Simulation summary

With DFT-PBE, we obtain for WC-type NW(11-20) (film 7.2 angstroms in thickness) a N(E) within ~0.2 eV of EF of 0.635 states/eV per atom.
Calculations on C2NbSi (space group R3m) with optB88-vdW yield a N(E) within ~0.2 eV of EF of 0.480 states/eV per atom and an average vF of 3.293 10⁵ m/s.
With DFT (LDA), we obtain for C2TaY(10-10) (space group R-3m) (film 4.7 angstroms in thickness) a N(E) within ~0.2 eV of EF of 0.848 states/eV per atom.
Calculations on the (100) surface of D023 ZrAl3 (space group I4/mmm) (10.0 Å film) with DFT (LDA) yield a N(E) within ~0.2 eV of EF of 0.426 states/eV per atom.
Calculations on the (11-20) surface of TiTaSi2 (space group P-6m2) (7.3 Å film) with MS2 yield a N(E) within ~0.2 eV of EF of 0.704 states/eV per atom.
Calculations on Au2Cu2InSn (space group I4mm) with DFT-PBE yield a N(E) within ~0.2 eV of EF of 0.294 states/eV per atom.
With DFT-PBE, we obtain for CoCu2(001) (space group I4/mmm) (film 11.2 angstroms in thickness) a N(E) within ~0.2 eV of EF of 0.911 states/eV per atom, a spin polarization ratio near the Fermi energy of -62.64 % and a max. atomic spin moment ms of 1.655 μB.
Calculations on MoNbW2(010) (space group Imm2) (film 6.8 angstroms in thickness) with rev-vdW-DF2 yield a N(E) within ~0.2 eV of EF of 0.996 states/eV per atom.
Calculations on Al4Ni3(001) (space group C2/m) (film 6.2 angstroms in thickness) with DFT-PBEsol yield a N(E) within ~0.2 eV of EF of 0.634 states/eV per atom.
With DFT-r2SCAN, we obtain for BaFe2PAs (space group I4mm) a N(E) within ~0.2 eV of EF of 0.546 states/eV per atom.
Calculations on CoNiSi2Ti2(100) (space group Pmn2_1) (film 5.5 angstroms in thickness) with PW91 yield a N(E) within ~0.2 eV of EF of 1.000 states/eV per atom.
Calculations on the (11-20) surface of BaSi2 (space group P6/mmm) (10.2 Å film) with DFT (LDA) yield a N(E) within ~0.2 eV of EF of 0.319 states/eV per atom.
With WC, we obtain for a (0001)-oriented film of Ni (approx. thickness 8 Å, Fe instead of the outermost Ni) a N(E) within ~0.2 eV of EF of 1.095 states/eV per atom, a spin polarization ratio near the Fermi energy of -51.31 % and a max. atomic spin moment ms of 2.503 μB.
Calculations on GeNiPdSi (space group Pmn2_1) with AM05 yield a N(E) within ~0.2 eV of EF of 0.275 states/eV per atom.
Calculations on ordered Ba0.5Sr0.5(010) (space group Cmmm) (film 13.4 angstroms in thickness) with revPBE+D3(BJ) yield a N(E) within ~0.2 eV of EF of 1.175 states/eV per atom.
With DFT-PBE, we obtain for B20 CrSi(001) (film 4.5 angstroms in thickness) (remark: doubtful) a N(E) within ~0.2 eV of EF of 0.591 states/eV per atom.
When CoFe (Pm-3m) is measured, the ordered moment is 2.9 μB (for Fe, ordered alloy, neutron diffraction and magnetometer). With DFT-PBEsol, we obtain for CoFe (space group P-6m2) a N(E) within ~0.2 eV of EF of 1.557 states/eV per atom, an average vF of 2.236 10⁵ m/s, a spin polarization ratio near the Fermi energy of -57.60 % and a max. atomic spin moment ms of 2.366 μB.
Calculations on FeNiSnZn(110) (space group P4mm) (film 4.3 angstroms in thickness) with DFT-PBE yield a N(E) within ~0.2 eV of EF of 0.800 states/eV per atom, a spin polarization ratio near the Fermi energy of -27.85 % and a max. atomic spin moment ms of 2.531 μB.
With DFT-PBE, we obtain for ordered Ga0.5Al0.5Sb(010) (space group Cm) (film 5.6 angstroms in thickness) (remark: doubtful) a N(E) within ~0.2 eV of EF of 0.373 states/eV per atom.
With DFT-PBEsol, we obtain for CoCu3 (space group Pm-3m) a N(E) within ~0.2 eV of EF of 1.015 states/eV per atom, an average vF of 2.279 10⁵ m/s, a spin polarization ratio near the Fermi energy of -69.63 %, a Voigt–Reuss–Hill shear modulus of 57.25 GPa, a Young's modulus E in the Hill approximation of 155.0 GPa and a C11 of 210.3 GPa.
With DFT-PBEsol, we obtain for ordered Hf0.5Zr0.5Si (space group Pmc2_1) a N(E) within ~0.2 eV of EF of 0.237 states/eV per atom.
Calculations on MnP-type NiSi(001) (space group Pnma) (film 8.4 angstroms in thickness) with DFT-PBE yield a N(E) within ~0.2 eV of EF of 0.528 states/eV per atom.
With DFT (LDA), we obtain for Ge2NbTi(100) (space group Cmmm) (film 5.4 angstroms in thickness) a N(E) within ~0.2 eV of EF of 1.072 states/eV per atom.
With DFT (LDA), we obtain for a (100)-oriented film of Ge2Pt (approx. thickness 12 Å, Pb instead of the outermost Ge) a N(E) within ~0.2 eV of EF of 0.530 states/eV per atom.
With DFT-PBEsol, we obtain for the (10-10) surface of Mg3Li2Au (space group P-3m1) (16.1 Å film) a N(E) within ~0.2 eV of EF of 0.391 states/eV per atom.
With DFT (LDA), we obtain for B2 AlFe(110) (film 6.2 angstroms in thickness) a N(E) within ~0.2 eV of EF of 1.298 states/eV per atom, a spin polarization ratio near the Fermi energy of -61.51 % and a max. atomic spin moment ms of 1.481 μB.
With DFT-PBEsol, we obtain for Ni3Sn(100) (space group Pmmn) (film 4.2 angstroms in thickness) a N(E) within ~0.2 eV of EF of 1.477 states/eV per atom.
With DFT-PBEsol, we obtain for a (110)-oriented film of W (~13 Å thick) a N(E) within ~0.2 eV of EF of 0.620 states/eV per atom.
Calculations on a sheet of CuSe (space group P4/nmm) (3 layers) with PBE+D3(BJ) yield a N(E) within ~0.2 eV of EF of 0.680 states/eV per atom.
Calculations on TaMoS4 (space group Pm) with DFT (LDA) yield a N(E) within ~0.2 eV of EF of 0.452 states/eV per atom.
Calculations on a (001)-oriented film of Fe (approx. thickness 7 Å, Co instead of the outermost Fe) with DFT-PBE yield a N(E) within ~0.2 eV of EF of 0.999 states/eV per atom, a spin polarization ratio near the Fermi energy of -59.33 % and a max. atomic spin moment ms of 2.536 μB.
With DFT-r2SCAN, we obtain for ordered Hf0.75Zr0.25N(010) (space group C2/m) (film 6.4 angstroms in thickness) a N(E) within ~0.2 eV of EF of 0.455 states/eV per atom.